Calculated properties

| Compound | Space group | System | Method | Remark | Result |
|---|---|---|---|---|---|
| Mg$_{2}$O$_{5}$Zn$_{3}$ | #119 | - | DFT (PBEsol) | - | hole mass (harmonic mean over directions) 0.888 m_e |
| CrN$_{4}$Nb$_{2}$W | #38 | -2% biaxial strain in the (001) plane | DFT (PBEsol) | - | lattice constant a 2.812 Å; lattice constant b 5.481 Å; lattice constant c 10.00 Å; density 10.29 g/cm³; mean distance to the nearest neighbour 2.125 Å; shortest distance from N to its first shell of neighbours 2.111 Å |
| indium(III) telluride | - | sheet | DFT (r2SCAN) | - | density of states within about 0.2 eV of the Fermi level 0.280 states/eV per atom |
| high-temperature barium germanate | - | - | rigid-ion Morse (force field) | - | energy relative to the Pm-3m structure 118.4 meV/atom |
| FePd$_{3}$ | #225 | - | vdW-DF | doubtful: it includes the strain energy of another functional's geometry | energy relative to the Pm-3m structure 61.54 meV/atom |
| wurtzite lithium iodide | - | - | DFT (PBEsol) | - | lowest optical phonon at the zone centre (negative if imaginary) 28.81 cm⁻¹ |
| Si3GeSn2 | Cm | -1.5% uniaxial strain along [001] | DFT (PBEsol) | - | energy relative to the unstrained cell 1.904 meV/atom; uniaxial stress, positive in tension -1.597 GPa |
| CrDy2PrS6 | Cmc21 | - | DFT (PBE) | - | volume 24 Å³/atom |
| PtSi | #119 | - | WC | - | density of states within about 0.2 eV of the Fermi level 0.465 states/eV per atom; mean Fermi velocity 7.536 10⁵ m/s |
| Ba2HgB2O6 | R-3m | - | DFT (PBE) | - | mean electron effective mass 0.39 m_e |
| CdZnTe2 | P3m1 | +0.75% uniaxial strain along [11-20] | DFT (PBE) | - | volume 33 Å³/atom |
| AlIn$_{2}$N$_{3}$ | #156 | +1% biaxial strain in the (10-10) plane | DFT (PBEsol) | - | volume 14 Å³/atom |